| Crystal | Space group | Functional | Result |
|---|---|---|---|
| orthorhombic La₂CuScS₅ | Pnma, no. 62 | r2SCAN | occupation n_3p per S atom 4.8; occupied S 3p band center relative to the valence band maximum -2.91 eV |
| monoclinic Ca₂Ir₂ZnGe₃ | Cm, no. 8 | r2SCAN | occupation n_5d per Ir atom 8.3; mean energy of the filled iridium 5d states measured from the Fermi level -2.89 eV; occupation n_3d per Zn atom 10; mean energy of the filled zinc 3d states measured from the Fermi level -7.27 eV; occupation n_4s per Ge atom 1.6; mean energy of the filled germanium 4s states measured from the Fermi level -8.89 eV |
| orthorhombic La₂Cu₃Au | Fmmm, no. 69 | r2SCAN | occupation n_5d per La atom 2.3; mean energy of the filled lanthanum 5d states measured from the Fermi level -2.36 eV; occupation n_4f per La atom 0.2; mean energy of the filled lanthanum 4f states measured from the Fermi level -2.02 eV; occupation n_3d per Cu atom 9.7; mean energy of the filled copper 3d states measured from the Fermi level -3.04 eV |
| monoclinic SrMnInCl₅ | C2/c, no. 15 | r2SCAN+U+rVV10 | occupation n_3d per Mn atom 5.2; occupied Mn 3d band center relative to the valence band maximum -3.02 eV; occupation n_5s per In atom 2.0; occupied In 5s band center relative to the valence band maximum -1.66 eV; occupation n_5p per In atom 0.7; occupation n_3p per Cl atom 5.7 |
| orthorhombic Am(SO₄)₂·4H₂O | Fddd, no. 70 | r2SCAN+rVV10 | occupation n_6d per Am atom 1.4; occupied Am 6d band center relative to the valence band maximum -4.47 eV; occupation n_5f per Am atom 5.7; occupied Am 5f band center relative to the valence band maximum -1.34 eV; occupation n_1s per H atom 0.4; occupied H 1s band center relative to the valence band maximum -6.95 eV |
| trigonal V₂W₃Cr₄ | P3̄m1, no. 164 | r2SCAN | occupation n_3d per V atom 3.8; mean energy of the filled vanadium 3d states measured from the Fermi level -1.81 eV; occupation n_5d per W atom 5.0; mean energy of the filled tungsten 5d states measured from the Fermi level -2.74 eV; occupation n_3d per Cr atom 5.2; mean energy of the filled chromium 3d states measured from the Fermi level -1.91 eV |
| orthorhombic Au₄ZnGa | Cmc2₁, no. 36 | r2SCAN | occupation n_5d per Au atom 9.7; mean energy of the filled gold 5d states measured from the Fermi level -4.68 eV; occupation n_3d per Zn atom 10; mean energy of the filled zinc 3d states measured from the Fermi level -7.56 eV; occupation n_4s per Ga atom 1.4; mean energy of the filled gallium 4s states measured from the Fermi level -6.66 eV |
| tetragonal Fr₂CaAt₄ | I4/mmm, no. 139 | r2SCAN+rVV10 | occupation n_6p per At atom 5.7; occupied At 6p band center relative to the valence band maximum -0.94 eV |
| rhombohedral MnCo₃Si₄ | R3, no. 146 | r2SCAN | occupation n_3d per Mn atom 6.3; mean energy of the filled manganese 3d states measured from the Fermi level -1.84 eV; occupation n_3d per Co atom 8.0; mean energy of the filled cobalt 3d states measured from the Fermi level -2.46 eV; occupation n_3p per Si atom 2.8; mean energy of the filled silicon 3p states measured from the Fermi level -5.24 eV |
| KZn4As3 | R-3m | r2SCAN | occupation n_3p per K atom 6.0; occupied K 3p band center relative to the valence band maximum -14.82 eV; occupation n_3d per Zn atom 10; occupied Zn 3d band center relative to the valence band maximum -7.53 eV; occupation n_4s per As atom 1.8; occupied As 4s band center relative to the valence band maximum -11.09 eV |
| orthorhombic Ca₃AgAu₆Ge₄ | Imm2, no. 44 | r2SCAN | occupation n_4p per Ge atom 3.3; mean energy of the filled germanium 4p states measured from the Fermi level -3.40 eV |
| monoclinic La₃AcRu | C2/m, no. 12 | r2SCAN | occupation n_5d per La atom 2.1; mean energy of the filled lanthanum 5d states measured from the Fermi level -1.35 eV; occupation n_4f per La atom 0.1; mean energy of the filled lanthanum 4f states measured from the Fermi level -1.68 eV; occupation n_6d per Ac atom 2.2; mean energy of the filled actinium 6d states measured from the Fermi level -1.16 eV |
| C5H5F3N2O3 | P21/c | r2SCAN+rVV10 | occupation n_2p per N atom 3.8; occupied N 2p band center relative to the valence band maximum -5.97 eV; occupation n_2p per F atom 5.2; occupied F 2p band center relative to the valence band maximum -5.84 eV |
| monoclinic Ba₄Ge₂Bi₅ | P2/m, no. 10 | r2SCAN+rVV10 | occupation n_5p per Ba atom 6.0; mean energy of the filled barium 5p states measured from the Fermi level -13.87 eV; occupation n_4s per Ge atom 1.6; mean energy of the filled germanium 4s states measured from the Fermi level -8.14 eV; occupation n_4p per Ge atom 3.2; mean energy of the filled germanium 4p states measured from the Fermi level -2.37 eV |
| IrZn | P-6m2 | r2SCAN | occupation n_5d per Ir atom 8.3; mean energy of the filled iridium 5d states measured from the Fermi level -2.92 eV; occupation n_3d per Zn atom 10; mean energy of the filled zinc 3d states measured from the Fermi level -7.38 eV |
| monoclinic La₄AsTeSe₂ | P2/m, no. 10 | r2SCAN+rVV10 | occupation n_5d per La atom 2.1; occupation n_4f per La atom 0.2; mean energy of the filled lanthanum 4f states measured from the Fermi level -2.25 eV; occupation n_4s per As atom 1.5; mean energy of the filled arsenic 4s states measured from the Fermi level -10.66 eV; occupation n_4p per As atom 3.7 |
| Cd5Te4S | R3m | r2SCAN+rVV10 | occupation n_4d per Cd atom 10; occupied Cd 4d band center relative to the valence band maximum -8.40 eV; occupation n_5s per Te atom 1.9; occupied Te 5s band center relative to the valence band maximum -10.87 eV; occupation n_5p per Te atom 5.1; occupied Te 5p band center relative to the valence band maximum -2.08 eV |
| PtGa | Pnma | r2SCAN | occupation n_5d per Pt atom 9.0; mean energy of the filled platinum 5d states measured from the Fermi level -3.66 eV; occupation n_4s per Ga atom 1.2; mean energy of the filled gallium 4s states measured from the Fermi level -6.77 eV; occupation n_4p per Ga atom 2.0; mean energy of the filled gallium 4p states measured from the Fermi level -4.09 eV |
| Ba4AcIr3O12 | C2/m | r2SCAN | occupation n_5d per Ir atom 6.5; occupied Ir 5d band center relative to the valence band maximum -4.09 eV; occupation n_2p per O atom 4.9; occupied O 2p band center relative to the valence band maximum -3.64 eV |
| triclinic CuMn₂(PO₄)₃ | P1̄, no. 2 | r2SCAN+U | occupation n_3d per Cu atom 9.2; occupied Cu 3d band center relative to the valence band maximum -4.03 eV; occupation n_3d per Mn atom 4.8; occupied Mn 3d band center relative to the valence band maximum -4.05 eV; occupation n_3p per P atom 1.0; occupied P 3p band center relative to the valence band maximum -5.64 eV |
| tetragonal CaCoZnGa₂ | P4/mmm, no. 123 | r2SCAN | occupation n_4p per Ga atom 2.6; mean energy of the filled gallium 4p states measured from the Fermi level -2.89 eV |
| orthorhombic LaScTe₃ | Pnma, no. 62 | r2SCAN+rVV10 | occupation n_5d per La atom 1.8; occupation n_4f per La atom 0.2; occupied La 4f band center relative to the valence band maximum -1.89 eV; occupation n_3d per Sc atom 1.7; occupied Sc 3d band center relative to the valence band maximum -2.67 eV; occupation n_5s per Te atom 1.7 |
| orthorhombic Rb₂SrBr₄ | Pbam, no. 55 | r2SCAN+rVV10 | occupation n_4p per Rb atom 6.0; occupied Rb 4p band center relative to the valence band maximum -8.81 eV; occupation n_4p per Br atom 5.8; occupied Br 4p band center relative to the valence band maximum -0.76 eV |
| orthorhombic Pd₅Au₆In | Cmmm, no. 65 | r2SCAN | occupation n_5p per In atom 2.2; mean energy of the filled indium 5p states measured from the Fermi level -4.32 eV |